DFT results

With r²SCAN, we obtain for a (010)-oriented orthorhombic ScPdP surface (Pnma) (7.6 Å thick film) an average nearest-neighbor distance of 2.478 angstrom, a separation of the film's two opposite outermost atomic planes of 5.838 angstrom and a minimum atomic pair distance r$_{min}$ of 2.346 angstrom.
Calculations on a (100)-oriented tetragonal DyAgSb$_2$ surface (P4/nmm) (4.3 Å thick film) with PBEsol yield an average nearest-neighbor distance of 2.901 angstrom, a separation of the film's two opposite outermost atomic planes of 4.008 angstrom and a minimum atomic pair distance r$_{min}$ of 2.766 angstrom.
With r²SCAN, we obtain for a (101)-oriented tetragonal V$_6$Ga$_2$C surface (I4/mmm) (13.2 Å thick film) an average nearest-neighbor distance of 2.146 angstrom, a separation of the film's two opposite outermost atomic planes of 11.92 angstrom and a minimum atomic pair distance r$_{min}$ of 1.896 angstrom.
Calculations on the (100) surface of SrSiAs2O8 (C2/m) (7.9 Å film) with r²SCAN yield an average nearest-neighbor distance of 1.762 angstrom, a separation of the film's two opposite outermost atomic planes of 7.220 angstrom and a minimum atomic pair distance r$_{min}$ of 1.652 angstrom.
With r²SCAN, we obtain for a (101)-oriented tetragonal PtCuGa$_4$ surface (P4/mmm) (13.5 Å thick film) an average nearest-neighbor distance of 2.489 angstrom, a separation of the film's two opposite outermost atomic planes of 11.51 angstrom and a minimum atomic pair distance r$_{min}$ of 2.469 angstrom.
Calculations on the (001) surface of LiRuO3 (P21/m) (14.2 Å film) with r²SCAN yield an average nearest-neighbor distance of 1.866 angstrom, a separation of the film's two opposite outermost atomic planes of 13.66 angstrom and a minimum atomic pair distance r$_{min}$ of 1.784 angstrom.
With r²SCAN, we obtain for the (100) surface of YAsO (Imm2) (7.8 Å film) an average nearest-neighbor distance of 2.306 angstrom, a separation of the film's two opposite outermost atomic planes of 6.439 angstrom and a minimum atomic pair distance r$_{min}$ of 2.148 angstrom.
Calculations on a (11$\bar{2}$0)-oriented trigonal CdGa$_2$HfO$_6$ surface (P$\bar{3}$m1) (6.8 Å thick film) with HSE06 yield an average nearest-neighbor distance of 1.921 angstrom, a separation of the film's two opposite outermost atomic planes of 5.475 angstrom and a minimum atomic pair distance r$_{min}$ of 1.771 angstrom.
With r²SCAN, we obtain for a (110)-oriented monoclinic Nb$_2$Ti$_3$C$_5$ surface (C2/m) (8.7 Å thick film) an average nearest-neighbor distance of 2.040 angstrom, a separation of the film's two opposite outermost atomic planes of 7.904 angstrom and a minimum atomic pair distance r$_{min}$ of 1.921 angstrom.
With r²SCAN, we obtain for the (10-10) surface of Y3CBi (P63/mmc) (17.5 Å film) an average nearest-neighbor distance of 2.603 angstrom, a separation of the film's two opposite outermost atomic planes of 15.56 angstrom and a minimum atomic pair distance r$_{min}$ of 2.392 angstrom.
Calculations on the (110) surface of ZrRhAs (F-43m) (6.4 Å film) with r²SCAN yield an average nearest-neighbor distance of 2.556 angstrom, a separation of the film's two opposite outermost atomic planes of 4.375 angstrom and a minimum atomic pair distance r$_{min}$ of 2.502 angstrom.
Calculations on a (001) film of CaCo4Sn6 (about 9 Å thick (on the ordered crystal's own axes), with Ge for the outermost Sn) with PBEsol yield an average nearest-neighbor distance of 2.506 angstrom, a thickness d from the bottommost to the topmost atom of 8.290 angstrom and a nearest-neighbour separation between a substitutional atom and the host film of 2.357 angstrom.
Calculations on a (010)-oriented orthorhombic TaRhGe surface (Pnma) (5.7 Å thick film) with r²SCAN yield an average nearest-neighbor distance of 2.499 angstrom, a separation of the film's two opposite outermost atomic planes of 4.253 angstrom and a minimum atomic pair distance r$_{min}$ of 2.315 angstrom.
Calculations on the (001) surface plane of tetragonal neodymium(III) arsenate (NdAsO$_4$) (I4$_1$/a) (5.7 Å thick film) with PBEsol yield an average nearest-neighbor distance of 1.814 angstrom, a separation of the film's two opposite outermost atomic planes of 4.645 angstrom and a minimum atomic pair distance r$_{min}$ of 1.689 angstrom.
Calculations on a (001)-oriented tetragonal SrMg$_4$Ag$_2$ surface (P4$_2$/mnm) (9.1 Å thick film) with r²SCAN yield an average nearest-neighbor distance of 2.861 angstrom, a separation of the film's two opposite outermost atomic planes of 6.736 angstrom and a minimum atomic pair distance r$_{min}$ of 2.768 angstrom.
With r²SCAN, we obtain for a (101)-oriented tetragonal CuGa$_2$Te$_4$ surface (I$\bar{4}$2m) (5.2 Å thick film) an average nearest-neighbor distance of 2.529 angstrom, a separation of the film's two opposite outermost atomic planes of 4.187 angstrom and a minimum atomic pair distance r$_{min}$ of 2.494 angstrom.
Calculations on the (101) surface of LaAuO (P4/nmm) (7.0 Å film) with HSE06 yield an average nearest-neighbor distance of 2.514 angstrom, a separation of the film's two opposite outermost atomic planes of 5.470 angstrom and a minimum atomic pair distance r$_{min}$ of 2.325 angstrom.
With r²SCAN, we obtain for a (001)-oriented tetragonal Ba$_2$NbO$_4$ surface (I4/mmm) (13.2 Å thick film) an average nearest-neighbor distance of 2.234 angstrom, a separation of the film's two opposite outermost atomic planes of 10.65 angstrom and a minimum atomic pair distance r$_{min}$ of 1.963 angstrom.
Calculations on a (11$\bar{2}$0)-oriented hexagonal TaNb$_2$VN$_4$ surface (P$\bar{6}$m2) (4.3 Å thick film) with PBEsol yield an average nearest-neighbor distance of 2.038 angstrom, a separation of the film's two opposite outermost atomic planes of 2.785 angstrom and a minimum atomic pair distance r$_{min}$ of 1.941 angstrom.
Calculations on a (0001)-oriented film of Rh$_2$Ni$_3$ (~10 Å thick ({111} of the parent cubic lattice), outermost Ni replaced by Cu) with PBEsol yield an average nearest-neighbor distance of 2.563 angstrom, a thickness d from the bottommost to the topmost atom of 8.394 angstrom and a nearest-neighbour separation between a substitutional atom and the host film of 2.604 angstrom.
With HSE06, we obtain for the (010) surface plane of monoclinic cobalt(II) pyrovanadate (Co$_2$V$_2$O$_7$) (C2/m) (12.7 Å thick film) an average nearest-neighbor distance of 1.749 angstrom, a separation of the film's two opposite outermost atomic planes of 11.54 angstrom and a minimum atomic pair distance r$_{min}$ of 1.669 angstrom.
With r²SCAN, we obtain for a (0001)-oriented rhombohedral Ag$_4$CuS$_2$ surface (R$\bar{3}$m) (14.2 Å thick film) an average nearest-neighbor distance of 2.488 angstrom, a separation of the film's two opposite outermost atomic planes of 11.75 angstrom and a minimum atomic pair distance r$_{min}$ of 2.243 angstrom.
Calculations on a (010)-oriented monoclinic Ga$_4$AlP$_3$Sb$_2$ surface (Cm) (4.0 Å thick film) with HSE06 yield an average nearest-neighbor distance of 2.361 angstrom, a separation of the film's two opposite outermost atomic planes of 3.121 angstrom and a minimum atomic pair distance r$_{min}$ of 2.288 angstrom.
With r²SCAN, we obtain for a (001)-oriented monoclinic SrGeSe$_3$ surface (C2/m) (18.8 Å thick film) an average nearest-neighbor distance of 2.499 angstrom, a separation of the film's two opposite outermost atomic planes of 17.09 angstrom and a minimum atomic pair distance r$_{min}$ of 2.288 angstrom.
With r²SCAN, we obtain for a (110)-oriented tetragonal MgHfPt$_2$Sb$_2$ surface (I$\bar{4}$2d) (6.7 Å thick film) an average nearest-neighbor distance of 2.678 angstrom, a separation of the film's two opposite outermost atomic planes of 4.955 angstrom and a minimum atomic pair distance r$_{min}$ of 2.584 angstrom.
With PBEsol, we obtain for a (100)-oriented film of ZrRu$_2$Si$_2$ (thickness: approx. 8 Å, indexing: ordered cell, substitution: Ni for outermost Ru) an average nearest-neighbor distance of 2.367 angstrom, a thickness d from the bottommost to the topmost atom of 6.158 angstrom and a nearest-neighbour separation between a substitutional atom and the host film of 2.232 angstrom.
With r²SCAN+D3(BJ), we obtain for a sheet of Ta2W3S10 (Cm) (2 layers) an average nearest-neighbor distance of 2.414 angstrom, a thickness d from the bottommost to the topmost atom of 9.210 angstrom and a mean spacing of neighbouring layers of 6.081 angstrom.
Calculations on a (110)-oriented tetragonal MoFe$_4$ surface (I4/m) (9.0 Å thick film) with PBEsol yield an average nearest-neighbor distance of 2.427 angstrom, a separation of the film's two opposite outermost atomic planes of 8.016 angstrom and a minimum atomic pair distance r$_{min}$ of 2.398 angstrom.
Calculations on a (10$\bar{1}$1)-oriented rhombohedral Nb$_7$Mn$_6$ surface (R$\bar{3}$m) (12.6 Å thick film) with r²SCAN yield an average nearest-neighbor distance of 2.596 angstrom, a separation of the film's two opposite outermost atomic planes of 12.62 angstrom and a minimum atomic pair distance r$_{min}$ of 2.470 angstrom.
With r²SCAN, we obtain for a (10$\bar{1}$0)-oriented trigonal BaMgAu$_2$Zn$_2$ surface (P$\bar{3}$m1) (15.6 Å thick film) an average nearest-neighbor distance of 2.756 angstrom, a separation of the film's two opposite outermost atomic planes of 14.20 angstrom and a minimum atomic pair distance r$_{min}$ of 2.526 angstrom.
Calculations on a (10$\bar{1}$0)-oriented rhombohedral Sc$_4$PtNi$_2$Au surface (R$\bar{3}$m) (3.9 Å thick film) with r²SCAN yield an average nearest-neighbor distance of 2.548 angstrom, a separation of the film's two opposite outermost atomic planes of 2.808 angstrom and a minimum atomic pair distance r$_{min}$ of 2.325 angstrom.
Calculations on the (001) surface of TaW3Si8 (C2/m) (7.9 Å film) with r²SCAN yield an average nearest-neighbor distance of 2.530 angstrom, a separation of the film's two opposite outermost atomic planes of 6.388 angstrom and a minimum atomic pair distance r$_{min}$ of 2.513 angstrom.